DFT results

ωB97X-D3(BJ) predicts that the reactant complex of the gas-phase ligand exchange MoH2(O)Cl2 + AlH3 → MoH3(O)Cl + AlH2Cl (singlet) has a length of the Mo–Cl bond that is cleaved in the reaction of 2.27 Å, a Mo-Cl MBO (bond broken on reaction) of 1.10, a length of the Al–H bond that is cleaved in the reaction of 1.77 Å, an Al-H MBO (bond broken on reaction) of 0.38, a Mo–H separation for the bond created by the reaction of 1.81 Å and a Mo–H Mayer BO (bond made in the reaction) of 0.55. rev-vdW-DF2 gives the band of the torsion of OH bonded to Si (one mode per cell) at the reacting site before the step O-MoCl4* + N2H4 → O-MoCl3(NHNH2)* + HCl (earlier: MoCl5 binds at O-H and loses Cl as HCl) on OH-terminated α-cristobalite SiO2(101) with 4.9 single Si-OH groups per nm² (1.6 nm² cell) (remark: not checked against measurements) a per-cell infrared absorption intensity for light polarized normal to the surface of 5.8 km/mol. r2SCAN + T-matrix and Boltzmann transport gives substitutional Sb on the Zn site (SbZn) in zinc(II) selenide (ZnSe) (charge +1, no free-carrier scattering) (remark: this method missed its lab check on dopants that give free carriers; the defect's scattering is probably a little low) a critical defect concentration for a 10% drop in κ_L at 300 K of 4.4e+18 cm⁻³ and a critical defect concentration for a 50% drop in κ_L at 300 K of 1.1e+20 cm⁻³. harmonic transition-state theory on rev-vdW-DF2 predicts that the reaction Ru(acac)2(CO)2* → Ru(acac)(CO)2* + acac* on Ru(10-15) precovered with 5.9 CO per nm² (1.69 nm² cell, acac: acetylacetonate) (remark: this method missed its lab check on clean surfaces' barriers; any barrier to entering the layer is left out; DFT didn't follow the whole path; may be too fast, as any rise to the separated fragments isn't counted) has a log10(s_r) at 300 °C, with s_r the reactive sticking coefficient without blocking by the layer of 0.0. DFT-PBEsol predicts that La,Nb-codoped polar orthorhombic ZrO2 (Pca2₁) with 6.25% La and 6.25% Nb on the cation sites ((001) film at 0% biaxial strain, one quasi-random Zr28La2Nb2O64 cell, uniform polarization reversal with the polar and spacer layers swapping roles) (remark: not checked against measurements) has an activation barrier for ferroelectric switching of 22.9 meV per formula unit, a ΔE between final and initial polarization states, E_final − E_initial, with dopants kept on their original sites of -3.0 meV per formula unit and a spontaneous polarization P_s (half the switched charge along c) of 51.8 μC/cm2. RPBE + harmonic transition-state theory on rescaled r2SCAN geometries and vibrations gives interstitial He diffusion in niobium trialuminide (NbAl3) (No. 139) (in the slowest direction, along [001]) (remark: not checked against measurements; one hop wasn't confirmed by a DFT saddle, so a barrier may be higher; most of the impurity would be trapped at vacancies, so a measured diffusivity would be lower) a log10 of the diffusion coefficient in m²/s at 100 °C of -22.1, a log10 of the diffusion coefficient in m²/s at 400 °C of -14.6, a log10 of the diffusion coefficient in m²/s at 800 °C of -11.2, a diffusion E_a (local Arrhenius slope, 400 °C) of 1.24 eV and a base-10 logarithm of the Arrhenius prefactor for diffusion in m²/s at 400 °C of -5.4. ωB97M-V//ωB97X-D3(BJ) gives the vapor-phase ligand metathesis of MoOF4 with TiCl4 giving MoOClF3 and TiCl3F an Eckart transmission coefficient for the highest-energy transition state at 100 °C of 1, an Eckart transmission coefficient for the highest-energy transition state at 200 °C of 1, an Eckart transmission coefficient for the highest-energy transition state at 300 °C of 1 and an Eckart transmission coefficient for the highest-energy transition state at 400 °C of 1. RPBE predicts that Zn at the Σ7 (321)[-111] symmetric tilt grain boundary in fcc Rh (one solute atom per 0.81 nm²) (remark: only its sign in r2SCAN was checked against measurements) has a ΔW_sep per solute atom (Rice-Wang), solute at the most stable site of either fracture surface, negative for embrittlement of -0.78 eV.